monoclinic BaIO$_{2}$Sc [C2/c], point defect S$_{\mathrm{I}}$, 1-in-6 replacement
functional: HSE03
calculated widest DOS gap near the Fermi level E$_{F}$: 2.324 eV
calculated HOMO-LUMO energy gap ΔE$_{HL}$: 1.272 eV
total magnetic moment per cell: 1 Bohr magnetons
maximum site-projected spin moment: 0.790 Bohr magnetons